First-principles data

Q: What does r²SCAN-D4//PBE0-D3(BJ) give for the gas-phase reaction BiH2(hmds) → BiH2 + hmds (hmds: bis(trimethylsilyl)amido) (remark: not checked against measurements)?
A: The enthalpy of bond dissociation at 298 K is 216.0 kJ/mol.